{"formula": "SrSe₂", "sg": "P6₃/mmc", "xc": "r2SCAN", "hole effective mass in the heaviest direction [m_e]": 2.99, "VB1–VB2 splitting at the VBM [eV]": 0.00, "closest approach in energy of the top valence band to the next lower band around the VBM [eV]": 0.00, "magnitude of the exchange splitting of the valence band edge [eV]": 0.00}
{"formula": "PtSbSe", "sg": "P213", "case": "(100) surface", "xc": "LDA", "surface energy per unit area [J m⁻²]": 0.61}
{"formula": "MoVSc₂C₄(011̄8) surface", "sg": "R3̄m", "xc": "r2SCAN", "electron work function [eV]": 4.01}
{"formula": "Ga₃Mg₈BaK₃F₂₄(310) surface", "sg": "Pm3̄m", "xc": "r2SCAN", "remark": "perhaps lowered by a distortion", "surface energy per unit area [J m⁻²]": 0.65}
{"formula": "BeI2", "sg": "Ibam", "case": "temperature: 300", "xc": "r2SCAN+rVV10", "maximum directional lattice thermal conductivity at 300 K from the Boltzmann transport equation with r2SCAN [W/m·K]": 3.41, "Tr(κL)/3 of the isotopically pure material at 300 K (BTE, r2SCAN functional) [W/m·K]": 1.48, "four-phonon scattering rate of heat-carrying phonons normalized to their total rate at 300 K (Boltzmann equation, r2SCAN functional) [%]": 21.4, "MFP below which phonons contribute 50% of κ_lat at 300 K (r²SCAN, BTE) [nm]": 8.7, "a-axis lattice thermal conductivity at 300 K (r2SCAN, phonon BTE) [W/m·K]": 0.52, "κph(300 K) parallel to b from the Peierls–Boltzmann equation at the r²SCAN level [W/m·K]": 0.51}
{"formula": "AuAgSiSe₃", "sg": "P2₁/c", "xc": "r2SCAN+rVV10", "a-axis lattice thermal conductivity at 300 K (r2SCAN, phonon BTE) [W/m·K]": 0.42, "κph(300 K) parallel to b from the Peierls–Boltzmann equation at the r²SCAN level [W/m·K]": 0.44, "lattice thermal conductivity along the c axis at 300 K (BTE, r2SCAN) [W/m·K]": 0.63, "MFP below which phonons contribute 50% of κ_lat at 300 K (r²SCAN, BTE) [nm]": 10.6, "Tr(κL)/3 of the isotopically pure material at 300 K (BTE, r2SCAN functional) [W/m·K]": 0.49, "four-phonon scattering rate of heat-carrying phonons normalized to their total rate at 300 K (Boltzmann equation, r2SCAN functional) [%]": 24.4}
{"formula": "M'-type yttrium tantalate", "xc": "r2SCAN", "compression modulus [GPa]": 157}
{"formula": "CoBe₃S₄", "sg": "P3m1", "xc": "r2SCAN", "calculated band gap [eV]": 0.72}
{"formula": "LiIn3AlP3TeS", "sg": "Imm2", "case": "temperature: 300", "xc": "Boltzmann equation in PET-MAD, on a structure that the potential relaxed and DFT didn't", "off-diagonal share of the lattice thermal conductivity at 300 K in an MLIP-based BTE calculation [%]": 0.63, "fraction of the scattering of heat-carrying phonons arising from four-phonon (4ph) processes at 300 K in a Boltzmann transport calculation with a machine learning interatomic potential (MLIP) [%]": 14.9, "κ-weighted median phonon MFP (MLIP, BTE, 300 K) [nm]": 91.6, "κL along a at 300 K (MLIP, BTE) [W/m·K]": 19.17, "b-axis lattice thermal conductivity at 300 K (machine-learned interatomic potential, phonon BTE) [W/m·K]": 16.04, "c-axis κ_lat at 300 K from Boltzmann transport with a machine-learned force field [W/m·K]": 3.71}
{"formula": "gallium phosphide (GaP)", "sg": "Pnnm", "lab value": "GaP (F-43m): smallest direct gap = 2.88 eV (0 K, optical absorption)", "xc": "HSE06", "calculated Eg (direct) [eV]": 2.15}
{"formula": "SnGe2O6", "sg": "P42/mnm", "case": "temperature: 300, grain: 20", "xc": "HSE06", "κph at 300 K along the most thermally conductive direction, from the BTE at the HSE06 level [W/m·K]": 28.46, "orientation-averaged phonon thermal conductivity at 300 K excluding phonon-isotope scattering (BTE with the HSE06 hybrid functional) [W/m·K]": 25.71, "τ_4ph⁻¹/τ_tot⁻¹ for heat-carrying phonons at T = 300 K (HSE06, Boltzmann equation) [%]": 2.7, "thermal-conductivity-weighted median phonon mean free path at 300 K from HSE06 BTE calculations [nm]": 65.6, "lattice thermal conductivity along the a axis at 300 K from the Boltzmann transport equation with HSE06 [W/m·K]": 22.68, "b-axis lattice thermal conductivity at 300 K (HSE06, phonon BTE) [W/m·K]": 22.68}
{"formula": "MoO₅S", "sg": "P2₁/m", "case": "temperature: 100", "xc": "HSE06", "τ_4ph⁻¹/τ_tot⁻¹ for heat-carrying phonons at T = 100 K (HSE06, Boltzmann equation) [%]": 33.6, "thermal-conductivity-weighted median phonon mean free path at 100 K from HSE06 BTE calculations [nm]": 98.5}
{"formula": "SnIn₃Au₂", "sg": "P4̄m2", "case": "start: r²SCAN", "xc": "G0W0@r2SCAN", "G0W0 quasiparticle lifetime of electrons 2 eV above the Fermi level [fs]": 13.8, "λ_IMFP of electrons at an energy of 2 eV (G0W0) [nm]": 12.1, "G0W0 hole lifetime at 2 eV [fs]": 10.4, "G0W0 hole inelastic mean free path at 2 eV [nm]": 9.5, "λ_IMFP of electrons at an energy of 5 eV (G0W0) [nm]": 3.3}
{"formula": "BaSrTe2", "sg": "R-3m", "xc": "r2SCAN", "heat of formation [eV per atom]": -2.07}
{"formula": "indium monotelluride (InTe)", "sg": "Fm3̄m", "case": "(100) surface", "xc": "r2SCAN+rVV10", "electron work function [eV]": 4.45}
{"formula": "BiY₂O", "sg": "P4/nmm", "xc": "r2SCAN", "net magnetic moment μ [μ_B/atom]": 0.00}